Simulation summary

When In3Ga4AlSe8 (space group P3m1) (+2% strain along [1-100], no Poisson relaxation) is calculated with PBE+D3(BJ), the average nearest-neighbor distance is 2.545 angstrom, the shortest center-to-vertex distance in the Al coordination polyhedron is 2.490 angstrom and the distance from Al to its farthest first-shell neighbor is 2.505 angstrom.

We ran PBEsol on Pt3Zn3Ge2 (space group R3m) and found that its average volume per atom is 16.2 Å³ per atom.